According to ωB97X-D3(BJ), the proton-transfer transition state of the gas-phase ligand exchange TiBr4 + HN(CH3)2 → Ti(N(CH3)2)Br3 + HBr (singlet PES) has a distance between the Ti and Br atoms of the bond being broken of 3.41 angstrom, a Ti-Br Mayer bond order (breaking bond) of 0.21, a distance between the H and N atoms of the bond being broken of 1.37 angstrom, a H-N Mayer bond order (breaking bond) of 0.27, a r_Ti–N (forming bond) of 1.91 angstrom and a Mayer's bond order for the nascent titanium-nitrogen bond of 0.96.
At the ωB97X-D3(BJ) level, TiBr4 + Si2Cl6 → Ti(SiCl3)Br3 + SiBrCl3 (silylation, gas phase) shows a length of the reacting Ti–Br bond in the first reactant of 2.30 angstrom, a BO_Mayer(Ti–Br) of the reacting bond in reactant 1 of 1.24, a Hirshfeld atomic charge on titanium in reactant 1 of 0.30 e, a d(Si–Si) of the reacting bond in the second reactant of 2.31 angstrom, a Mayer bond order (MBO) of the second reactant's reacting Si–Si bond of 0.90 and a second reactant's Hirshfeld charge on the reaction-site silicon atom of 0.24 e.
At the ωB97X-D3(BJ) level, the transition state for the gas-phase protolysis reaction TiBr4 + CH3OH → Ti(CH3O)Br3 + HBr (singlet PES) shows a distance between the Ti and Br atoms of the bond being broken of 2.88 angstrom, a Ti-Br Mayer bond order (breaking bond) of 0.46, a distance between the H and O atoms of the bond being broken of 1.32 angstrom, a H-O Mayer bond order (breaking bond) of 0.27, a r_Ti–O (forming bond) of 1.86 angstrom and a Mayer's bond order for the nascent titanium-oxygen bond of 0.77.